[r2SCAN+rVV10] P63/mmc Ta2AlC (0001) grown on I4/mmm In (101), coincidence cell 2: work of interfacial separation = 3.22 J/m², minimum distance across the interface d_min = 2.93 Å, contact potential difference Φ(Ta2AlC) − Φ(In) = 1.05 eV
[r2SCAN+rVV10] P63/mmc Na3Sb(10-11) on I-42d CuGaSe2(103): work of interfacial separation = 0.984 J/m², minimum distance across the interface d_min = 2.62 Å, interface dipole Δ = -2.25 eV
[r2SCAN+rVV10 with HSE06 band edges] P63/mmc Zr (0001) deposited on Fm-3m BaF2 (111), coincidence cell 2 (remark: this method failed a lab check: a barrier's change between two metals on one substrate): electron Schottky barrier = 1.73 eV, hole Schottky barrier = 7.11 eV
[r2SCAN+rVV10] Ir (001)/SiO2 (100) (rutile structure) interface (remark: this method failed a lab check: a work of adhesion's change between two substrates): work of separation (WoS) = 0.400 J/m², work of adhesion (capped at twice the metal surface energy) = 0.399 J/m², Young's contact angle = 153 degrees
[r2SCAN meta-GGA] CuGePSe (space group #29): density = 5.04 g/cc, formation energy with respect to competing phases = 4 meV/atom, E_coh = 3.64 eV per atom
[r2SCAN+rVV10 with HSE06 band edges] vertical SnSe2/ZnPS3 heterostructure of monolayers: conduction band offset Ec(SnSe2) − Ec(ZnPS3) = -1.76 eV
[r2SCAN+rVV10] Fm-3m ScAs (100) grown on C2/c SrGa4O7 (110): minimum distance across the interface d_min = 1.98 Å, interface dipole Δ = 0.924 eV
[HSE06 with spin-orbit coupling where it matters, averaged at 300 K, over all directions] BaCdPF (space group #129): HSE06 mean hole effective mass mh* = 0.76 m₀